| Crystal | Symmetry | System | Method | Remark | Result |
|---|---|---|---|---|---|
| gas-phase dissociative electron attachment e⁻ + LaMe2(OH) → LaMe(OH) + CH3⁻ | - | - | ωB97M-V//ωB97X-D3(BJ) | not checked against measurements | thermochemical threshold energy at 0 K 2.66 eV |
| the gas-phase dissociative electron attachment e⁻ + SnMe3(dmp) → SnMe3 + dmp⁻ | - | dmp: 3-dimethylaminopropyl | r2SCAN-D4//ωB97X-D3(BJ) | not checked against measurements | thermochemical threshold energy at 0 K 2.73 eV |
| β-ZrF$_{4}$(100) with one added ZrF$_{4}$ unit | - | reaction Zr(CH3)2* + F* + Al(CH3)3(g) → Zr(CH3)3* + AlF(CH3)2(g) at the added Zr atom (originally bonded to 6 F), 1.54 nm² cell | HSE06-D3(BJ)//r2SCAN+rVV10 | not checked against measurements | reaction energy of the ligand's uptake 0.34 eV |
| hydroxylated α-Al$_{2}$O$_{3}$(0001) surface with 15.3 bridging OH groups per nm² | - | loss peak (mostly the O-H stretch of OH bonded to two Al; the higher in wavenumber of 2 such) in the infrared difference spectrum (after less before, reacting groups only, field normal to the surface, 20 cm-1 line width) of the step O-H* + Hf(OMe)4 → O-Hf(OMe)3* + MeOH, 1.4 nm² cell | r2SCAN+rVV10 | not checked against measurements; the product may have lower forms | infrared intensity lost (per cell, as that of one line of the same height) 25 km/mol |
| reaction Ru(dmbd)(CO)3* → Ru(dmbd)(CO)2* + CO* on Ru(0001) | - | dmbd: 2,3-dimethylbutadiene | r2SCAN+rVV10//rev-vdW-DF2 | the same calculation in rev-vdW-DF2 missed its lab check; a ligand is bound by another atom than usual | activation barrier from the adsorbed reactant 0.17 eV |
| aqueous Si(OH)$_{3}$-OSiH$_{3}$ + H$_{3}$PO$_{4}$ reaction (Si–O cleavage, SiO$_{2}$ cluster model) | - | 3 further explicit waters, etchant at 1 mol/L, associative path | ωB97M-V/SMD//B3LYP-D4 | this method missed its lab check | gas-phase electronic part of the Gibbs energy barrier at 25 °C -37.4 kJ/mol; continuum solvation part of the Gibbs energy barrier at 25 °C 27.1 kJ/mol; zero-point part of the Gibbs energy barrier at 25 °C 16.6 kJ/mol; thermal enthalpy part of the Gibbs energy barrier at 25 °C -4.9 kJ/mol; entropic (-TΔS) part of the Gibbs energy barrier at 25 °C 68.0 kJ/mol |
| amorphous Ga-Zn-O with Ga:Zn = 1:2 | - | Zn atom (neighbours O at 1.96, 1.96, 2.02 and 2.06 Å; nearest metal Zn at 2.79 Å; 4.03 Å from the defect) at an O vacancy (charge +1; the missing O was bonded to 2 Ga and 1 Zn; nearest metals Zn at 1.8 Å, Ga at 1.9 Å, Ga at 2.3 Å, Zn at 2.8 Å and Ga at 3.4 Å) | LAK on r2SCAN geometries | a learned potential made the glass; it may ionize in a larger cell; this form is never the stable one in HSE06 | net s spin on the atom (in its PAW sphere) 0.004 electrons; net p spin on the atom (in its PAW sphere) 0.002 electrons; net d spin on the atom (in its PAW sphere) 0.003 electrons |
| Hf$_{0.5}$Zr$_{0.5}$O$_{2}$:Y (Pca2₁, 6.25% cation-site substitution, 1.56% of O sites vacant for charge balance) | - | (001) film at 0% biaxial strain, one quasi-random Hf15Zr15Y2O63 cell | DFT (LDA) | not checked against measurements | lattice constant a 5.207 Å; lattice constant b 5.012 Å; lattice constant c 5.042 Å |
| W (110), bare | - | reaction [C2H3O2]* + MoOF4 → F* + [C2H3O2]MoOF3* at a full inhibitor layer of acetic acid (bound by AcOH → C2H3O2* + ½ H2; 7.4 per nm²), 1.48 nm² cell | optB88-vdW//r2SCAN+rVV10 | not checked against measurements | reaction energy (from the separated reactants to the adsorbed products) 0.13 eV |
| amorphous SiO2 with 4.1 OH per nm² | - | reaction BuNH2 → C4H10N* + H* (by N-H scission, opening one of the surface's Si-O bonds; BuNH2 = butylamine), 1.45 nm² cell, gas at 10 Pa | transition-state theory on HSE06-D3(BJ)//r2SCAN+rVV10 | r2SCAN+rVV10 missed its lab check on sticking probabilities; one patch of a glass that a learned potential made; the slab has a lower form; with estimated vibrations | log10 of the rate constant of the reaction from the adsorbed state in s⁻¹ (250 °C) -2.4 |
| Cu | Fm$\bar{3}$m, #225 | freestanding 0.72-nm-thick (100)-oriented thin film, 4 atomic layers | RPBE on rescaled r2SCAN geometries | - | density of states at the Fermi level 0.346 states/(eV atom) |
| Si$_{36}$N$_{22}$C$_{28}$H$_{54}$ model of a-SiCN:H at 39 at% H | - | reaction Si-N + H2O → Si-OH + H-N of one molecule with one Si-N bond, at one 1.72 Å bond picked as typical, with the attacked Si bonded to 4 N, and the leaving N to 3 Si at angles of 120° and 127° to the bond | r2SCAN+rVV10 | the glass is a bond-switching model; other bonds change too; the attacked bond doesn't fully break | zero-point correction to the transition-state energy (relative to the free gas and the empty glass) 0.01 eV; zero-point correction to the reaction energy (from the free gas and the empty glass) 0.16 eV |
| Y$_{2}$Si$_{2}$O$_{7}$ with an amorphous structure | - | reaction Si-O + H2O → Si-OH + H-O of one molecule with one Si-O bond, mean over 2 typical bonds | r2SCAN+rVV10 | barely checked against measurements; a learned potential made the glass; probably about 0.2 eV too low, to judge by coupled cluster on molecules; the search is unsure in glasses with a metal; many such bonds gave no path; the molecule may have easier ways to react; at some sites a higher saddle may lie on the way | transition-state energy (relative to the free gas and the empty glass) 1.34 eV |
| 5-layer stack of BN in Ab Ca Ac Ca Ab stacking | - | sites lettered from the bottom, anions in capitals | optB86b-vdW | not checked against measurements | spacing between the facing atomic planes of layers 1 and 2 (from the bottom) 3.255 Å; spacing between the facing atomic planes of layers 2 and 3 (from the bottom) 3.259 Å; spacing between the facing atomic planes of layers 3 and 4 (from the bottom) 3.259 Å; spacing between the facing atomic planes of layers 4 and 5 (from the bottom) 3.255 Å |
| gas-phase fragmentation of the MoF$_{3}$⁻ anion to F⁻ and neutral MoF$_{2}$ | - | - | ωB97M-V//ωB97X-D3(BJ) | not checked against measurements; a ground state's spin is unsure | dissociation energy at 0 K 3.30 eV |
| COH(ads) on Rh(211) | - | - | RPBE//rev-vdW-DF2 | the same calculation in rev-vdW-DF2 missed its lab check | formation energy (against CH4(g), H2O(g) and H2(g)) 1.50 eV |
| amorphous InGaZnO4 of low density (4.75 g/cm³) | - | Ga atom (neighbours O at 1.81, 1.82, 1.85 and 1.91 Å; nearest metal Ga at 3.10 Å), defect-free, quenched sample 6 | HSE06 ΔSCF on r2SCAN geometries | not checked against measurements; a learned potential made the glass | core-level Ga 2p binding-energy shift (relative to its element's mean in the defect-free film) -0.47 eV |
| the reaction SiI* → I* + Si* on Mo/Si-terminated tetragonal MoSi2(110) | - | - | harmonic transition-state theory on RPBE//rev-vdW-DF2 | no saddle, as the path falls straight to the products | log10 of the forward rate constant in s⁻¹ (200 °C) 11.4; log10 of the forward rate constant in s⁻¹ (300 °C) 11.5; log10 of the forward rate constant in s⁻¹ (400 °C) 11.6; log10 of the backward rate constant in s⁻¹ (300 °C, per site at unit coverages) 8.4 |
| Nb-substituted 2H-MoS$_{2}$ (P63/mmc, 4.17% of Mo replaced, N_Nb = 7.7×10²⁰ cm⁻³) | - | bulk layered crystal, periodic array of neutral dopants, at the undoped r2SCAN+rVV10 lattice, no spin-orbit coupling | TASK on r2SCAN+rVV10 geometries | not checked against measurements | Fermi level below the valence band edge (undoped host with as many holes in jellium) 0.399 eV |
| otherwise H-covered Si0.5Ge0.5(001)-2×1, strained to the lattice of Si (−2.0%) | - | reaction Si2H6(g) → SiH3* + SiH3* (dissociative adsorption) at the two atoms of one dimer (bare Si and bare Si), 2.36 nm² cell | transition-state theory on r2SCAN+rVV10 | this method missed its lab check on barriers; a lower path may exist; one random arrangement of the alloy | log10 of the rate of crossing the barrier in s⁻¹ (from the gas at 1 Torr, per free site, 400 °C) 0.1; log10 of the rate of crossing the barrier in s⁻¹ (from the gas at 1 Torr, per free site, 600 °C) 0.4; log10 of the rate of crossing the barrier in s⁻¹ (from the gas at 1 Torr, per free site, 800 °C) 0.7; log10 of the rate of crossing the barrier in s⁻¹ (from the gas at 1 Torr, per free site, 1000 °C) 0.9; log10 of the rate constant of crossing the barrier in s⁻¹ (from the adsorbed state, 400 °C) 7.9; log10 of the rate constant of crossing the barrier in s⁻¹ (from the adsorbed state, 600 °C) 8.9 |
| gas-phase reaction SiH3(NsBu2) + HF → SiH2F(NsBu2) + H2 | - | - | transition-state theory on PBE0-D3(BJ) | not checked against measurements; the barrier from the reactants' complex may be much higher | log10 of the rate per molecule in s⁻¹ under 100 Pa of the co-reactant (200 °C) -9.0; log10 of the rate per molecule in s⁻¹ under 100 Pa of the co-reactant (300 °C) -7.1; log10 of the rate per molecule in s⁻¹ under 100 Pa of the co-reactant (400 °C) -5.6 |
| Mg/Mo co-doped tetragonal ZrO$_{2}$ (P42/nmc) with 3.12% Mg and 3.12% Mo on the cation sites | - | stress-free, one quasi-random Zr30MgMoO64 cell | DFT (LDA) | the same calculation in r2SCAN+rVV10 missed its lab check | mean static permittivity (at fixed strain) 38.9; lowest principal static permittivity (at fixed strain) 22.0; middle principal static permittivity (at fixed strain) 46.7; highest principal static permittivity (at fixed strain) 48.0 |
| reaction 12 Mo(s) + chd(g) → 6 Mo2C(s) + 4 H2(g) | - | chd: 1,3-cyclohexadiene | r2SCAN+rVV10//rev-vdW-DF2 | not checked against measurements | electronic reaction energy -3.10 eV; reaction free energy with each gas at 1 bar (200 °C) -5.63 eV; reaction free energy with each gas at 1 bar (300 °C) -5.95 eV; reaction free energy with each gas at 1 bar (400 °C) -6.29 eV |
| an interstitial O2 molecule in amorphous In-Ga-Zn oxide (In:Ga:Zn = 2:3:1) | - | at a site beside a void where it rests at charge 0 as a triplet O2 molecule, with O bonded to no metal, and O bonded to no metal, Fermi level at the conduction band minimum, against O2 gas | DFT-HSE06 | a learned potential made the glass; not checked against measurements, and a related check on crystals missed; without dispersion; one site in one model | formation energy (charge 0) 0.15 eV; formation energy (charge -1) -0.20 eV; formation energy (charge -2) -0.57 eV |
| polar orthorhombic (Pca21) ZrO2 | - | (101) film at 0% biaxial strain, single domain, axis 1 the long one and 3 along the polarization as counted from fluorite | r2SCAN+rVV10 | not checked against measurements | elastic constant C44 88 GPa; elastic constant C55 91 GPa; elastic constant C66 127 GPa |
| Si(100)-(2×1):F with one F per dimer atom | - | etch step (*Si)2SnF2 + HF(g) → (*Si)SnF3 + *SiH (HF breaking the Sn-Si back bond; once the site has reacted with 1 F2; Sn in place of the reacting Si atom), 1.18 nm² cell | r2SCAN+rVV10 | - | zero-point correction to the activation barrier (from the adsorbed state) -0.14 eV; zero-point correction to the transition-state energy (relative to the separated reactants) -0.07 eV; zero-point correction to the adsorption energy before reaction 0.07 eV; zero-point correction to the reaction energy (from the separated reactants to the product) 0.01 eV |
| gaseous HfCl4(PH3) | - | name: tetrachloro(phosphine)hafnium | B2GP-PLYP-D3(BJ)//ωB97X-D3(BJ) | not checked against measurements | vertical ionization energy 10.44 eV; adiabatic ionization energy 9.68 eV; vertical electron affinity 0.46 eV; adiabatic electron affinity 0.98 eV; anion vertical detachment energy 1.75 eV |
| atomic fluorine adsorbed as a layer on Si-terminated Mo$_{3}$Si(110) | - | 1.35 nm² cell | optB88-vdW//rev-vdW-DF2 | not checked against measurements; the surface itself rearranges; may be far too high, as forms that rebuild the surface were set aside | mean formation energy per adsorbate (17.7 per nm², against F2(g)) -3.66 eV; mean formation energy per adsorbate (19.2 per nm², against F2(g)) -3.59 eV |
| Pt | Fm$\bar{3}$m, #225 | atomic H adsorbate on the (111)-oriented surface, unreconstructed, with the B step (close-packed, with a triangular microfacet), on the vicinal (332) surface with terraces 12.8 Å wide, one H per 8.3 Å of step, with H at the step, in an fcc hollow, bonded to 2 Pt of the terrace and 1 Pt of the step's foot | DFT-PBEsol | - | height above the unrelaxed step edge -1.26 Å; offset from the unrelaxed step edge towards the lower terrace 2.61 Å; shortest H-Pt distance 1.84 Å |
| bare (0001)-oriented cobalt surface | - | O atom (in MoO2; bonded to Mo, and to 3 Co of the surface) of the adsorbed product of the step MoO2Cl* → MoO2* + Cl* (earlier: MoO2Cl2 dissociates at its bond to Cl), coverage 1.19 per nm² | r2SCAN on r2SCAN+rVV10 geometries | the product may have lower forms | Bader charge of O (ground state) -1.08 e; Bader charge of O (with the core hole, counting its charge) -0.75 e; adsorbate's gain of Bader electrons with the core hole (which overstates the charge transfer) 0.78 |
| the reaction BHBr2* → BHBr* + Br* on Mo(321) | - | - | r2SCAN+rVV10//rev-vdW-DF2 | the same calculation in rev-vdW-DF2 missed its lab check | activation barrier from the adsorbed reactant 0.02 eV; energy of the transition state relative to the gas-phase reactant -3.15 eV |
| (112) Al$_{3}$Zr surface | I4/mmm, #139 | outer planes as cut: AlZr/Al2/AlZr/Al2 at depths of 0.0/0.7/1.3/2.0 Å, axes: 4.0 × 4.0 × 17.3 Å | RPBE//rev-vdW-DF2 | not checked against measurements | surface energy (at mid-range chemical potentials) 1.56 J/m2 |